DFT results

BLYP gives SrCaFe4As4 (space group Cmmm) (remark: doubtful: it includes the strain energy of another functional's geometry) an energy of mixing ΔE$_{mix}$ (reference states: SrFe$_{2}$As$_{2}$ and CaFe$_{2}$As$_{2}$, both in space group I4/mmm) of 6.903 meV atom⁻¹.